Computed values

hexagonal AuInSn in P6₃mc | r²SCAN+rVV10 | calculated band gap: 0.00 eV
tetragonal palladium monosilicide in P4/nmm | HSE12s | calculated band gap: 0.00 eV [measured: PdSi (B31, Pnma): band gap 0 eV (a metal, no gap)]